Simulation summary

2H-MoS<sub>2</sub> (P63/mmc) with a substitutional Ti_Mo density of 7.7×10²⁰ cm⁻³ (4.17% of the Mo sublattice), bulk layered crystal, periodic array of neutral dopants, at the undoped r2SCAN+rVV10 lattice, no spin-orbit coupling
functional: r2SCAN on r2SCAN+rVV10 geometries
remark: not checked against measurements; its carriers just fill a band of the ordered array, and might be free in a random alloy
theoretical change in the band gap on doping (between the host-like band edges): -0.087 eV

γ-InSe (R3m) with Zn on 2% of the In sites (3.4×10²⁰ cm⁻³), bulk layered crystal, periodic array of neutral dopants, site beside 3 Se and 1 In (in its layer's lower half, along z), at the undoped r2SCAN+rVV10 lattice, site symmetry 3m, no spin-orbit coupling
functional: TASK on r2SCAN+rVV10 geometries
remark: the same calculation in HSE06 missed its lab check; another form is close in energy, and other methods may prefer it
theoretical change in the band gap on doping (between the host-like band edges): -0.037 eV